Computed values

cubic YCu<sub>4</sub>Au in #216 / r²SCAN / reflection dip wavelength λ<sub>dip</sub>: 670 nm / reflectivity at the dip: 39 %
hexagonal Cr<sub>4</sub>InAlC<sub>2</sub> in #187 / r²SCAN / reflection dip wavelength λ<sub>dip</sub>: 450 nm / reflectivity at the dip: 43 %